vdW-DF-cx run on CaBi2 (Cmcm) finished: ΔE_f = -0.61 eV atom⁻¹